First-principles data

Cr3Ni5 (Cmmm)
functional: optPBE-vdW
remark: doubtful
enthalpy of formation: 0.02 eV atom⁻¹

ordered Sn₁.₅Si₂Ge₂.₅C (R3m)
functional: rSCAN
remark: doubtful: it includes the strain energy of another functional's geometry
enthalpy of formation: 0.41 eV atom⁻¹